Simulation summary

Calculations on the etch step (*Si)2(*SiH)GeF + HF(g) → (*Si)2GeF2 + *SiH2 (HF breaking the Ge-Si dimer bond; Ge in place of the reacting Si atom) on dimer-reconstructed Si(100)-(2×1) surface with each dimer atom capped by one H (periodic surface cell, 1.18 nm² in area) with ωB97M-V//r2SCAN+rVV10 (remark: r2SCAN+rVV10 missed its lab check on barriers) yield a barrier height measured from the adsorbed state of 1.73 eV, a relative energy of the transition state, with the separated reactants as zero of 1.28 eV and a reverse barrier of 2.02 eV.
With HSE06-D3(BJ)//r2SCAN+rVV10, we obtain for the etch step (*O)Si(CH3)3 + H2O(g) → (*O)Si(CH3)2(OH) + CH4(g) (H2O replacing CH3) on α-cristobalite SiO2(101) with 2.4 OSiMe3 and 2.4 OH per nm² (1.63 nm² cell) (remark: r2SCAN+rVV10 missed its lab check on barriers) a barrier height measured from the adsorbed state of 2.41 eV, a relative energy of the transition state, with the separated reactants as zero of 1.67 eV and a reverse reaction barrier with the products still adsorbed of 3.10 eV.